{"formula": "hydroxylated α-Al2O3(0001) slab carrying 15.3 bridging OH groups per square nanometer of surface", "case": "C atom (in C4H10AlO4; bonded to 3 H and Al) of the adsorbed product of the step O-AlMe(OiPr)* + O3 → O-AlMe(OCMe2-OOOH)* (earlier: AlMe2(OiPr) monomer binds at O-H and loses Me as CH4), surface coverage 0.73 nm⁻²", "xc": "HSE06 ΔSCF on r²SCAN+rVV10 geometries", "remark": "not checked against measurements; the product may have lower forms", "C 1s binding energy shift relative to C bonded to 3 H and Al in gas-phase AlMe2(OiPr) [eV]": -2.27}
{"formula": "silanol-terminated SiO2 (α-cristobalite, (101) face) with 4.9 single ≡Si–OH sites per nm²", "case": "C atom (in a molecule with no bond to the surface; bonded to 3 H and C; one of 2 alike) of intact adsorbed Et2S, surface coverage 0.61 nm⁻²", "xc": "r²SCAN ΔSCF on r²SCAN+rVV10 geometries", "remark": "not checked against measurements", "core-level C 1s binding-energy shift (relative to C bonded to 3 H and C in gaseous Et2S) [eV]": -0.44, "initial-state part of the C 1s shift (relative to C bonded to 3 H and C in gaseous Et2S) [eV]": 0.20, "final-state (screening) part of the C 1s shift (relative to C bonded to 3 H and C in gaseous Et2S) [eV]": -0.64}